First-principles data

Compound; Space group; Method; ΔE_ads of undissociated NH3 at the r²SCAN level [eV]
(105) α-ThSi2-type lanthanum digermanide surface; I41/amd, No. 141; DFT-r2SCAN; -0.93